{"compound": "a-InGaZnO (In:Ga:Zn = 3:1:2)", "system": "In atom (bonded to 6 O; 2.79 Å from the defect) at an O vacancy with one H 3.3 Å away (charge -1; as H on metal; the missing O was bonded to 3 In and 1 Zn; the metals nearest to the vacant site are In at 1.7 Å, In at 2.1 Å, In at 2.5 Å, In at 2.7 Å and Zn at 3.7 Å)", "method": "HSE06 on r2SCAN geometries", "remark": "such values missed their lab check, which had only other elements; a learned potential made the glass; it may ionize in a larger cell; metals trap two of the electrons, and in HSE06 such forms are almost never as stable as charge +1", "¹¹⁵In nuclear quadrupole coupling constant (C_Q) [MHz]": -183}